Computed values

bare (111) face of copper, tetrakis(dimethylamido)hafnium adsorbed on a full inhibitor layer of ethanethiol (bound by EtSH → C2H5S* + ½ H2; 6.1 per nm²), less one molecule per cell,, 1.48 nm² periodic slab model | transition-state theory on rev-vdW-DF2//r²SCAN+rVV10 (remark: not checked against measurements; with estimated vibrations) | decadic logarithm of the molecular desorption rate constant in s⁻¹ at 150 °C 12.9
monoclinic zirconium oxide (P21/c), Re on the Zr site, N↑ − N↓ equivalent to 1 μB at q = -2 and 0 μB at q = -3 | DD-r²SCAN (remark: one charge is never the lowest (negative U); the spin is unsure; one vibration describes it poorly; such values missed their lab check) | dimensionless Huang–Rhys coupling constant S for the defect relaxing in charge state -2 from its charge -3 geometry 42 | effective phonon energy ħΩ in charge state -2, along the -2/-3 configuration coordinate 19 meV | dimensionless Huang–Rhys coupling constant S for the defect relaxing in charge state -3 from its charge -2 geometry 39 | effective phonon energy ħΩ in charge state -3, along the -2/-3 configuration coordinate 24 meV